Calculated properties

Compound & Space group & System & Theory & Remark & Result \\
\hline
ordered Hf$_{0.25}$Zr$_{0.75}$S$_{2}$ & R-3m, rhombohedral & two-dimensional crystal, 3-layer stack & HSE06+D3 & - & calculated lowest direct bandgap 1.826 eV \\
La3Y2LuO9 & P3m1 & - & DD-RSH-CAM & - & calculated largest spacing between adjacent energy levels near the Fermi level 4.806 eV; calculated energy gap between occupied and unoccupied states 4.806 eV \\
NaAg$_{2}$SbBr$_{6}$ & R3, rhombohedral & $\mathrm{V_{Br}}$[0] (site 1 of 2), 30-atom simulation cell & GGA-PBEsol & - & calculated energy gap between occupied and unoccupied states 0.526 eV \\
HfMn & Fd-3m, cubic & $\mathrm{Zr_{Hf}}$, site fraction 1/12 & GGA-PBEsol & doubtful & unit-cell parameter a 11.46 Å; ⟨d⟩ from the doped site to its 14 NNs 3.003 Å; per-atom volume change ΔV/V$_{0}$ 0.389 % \\
FeAsTe & P21/c & (010) surface, 9.1 Å film & v2-sregTM & - & E$_{vac}$ − E$_{VBM}$ 5.15 eV \\
ordered CuIn$_{0.25}$Ga$_{0.25}$Al$_{0.5}$S$_{2}$ & Amm2, orthorhombic & - & r²SCAN & - & m$_{h}$* (harmonic average over directions) 0.567 m_0; median energy of optical excitations 5.935 eV; mixing energy relative to Cu$_{2}$InAlS$_{4}$ and Cu$_{2}$GaAlS$_{4}$ in the I-42m structure 5.274 meV per atom \\
perovskite LaZrNO$_{2}$ & - & $\mathrm{S_{N}}$, site fraction 1/8 & HSE & - & substitution energy 0.88 eV \\
ZrTaIr$_{2}$ (110) & P4/mmm, tetragonal & thickness t = 10.5 Å & HSE12s & - & vacuum work function 4.16 eV \\
TaPd & P4/nmm, tetragonal & $\mathrm{Cd_{Ta}}$, site fraction 1/16 & r²SCAN & - & average DOS within approximately ±0.4 eV of the Fermi level 0.468 states/eV per atom \\
Li$_{5}$CuO$_{4}$ & C2/m, monoclinic & - & PBE0 & - & calculated largest spacing between adjacent energy levels near the Fermi level 3.510 eV; calculated energy gap between occupied and unoccupied states 3.510 eV \\
FePt5 & C2/m & - & SCAN+rVV10 & - & average DOS within approximately ±0.4 eV of the Fermi level 0.857 states/eV per atom; spin polarisation of the electronic states near the Fermi level -14.02 %; maximum local spin moment 3.466 μB \\
W2ReS3Se3 & Cm & sheet, 2 layers & HSE06+D3(BJ) & - & calculated band gap 0.00 eV \\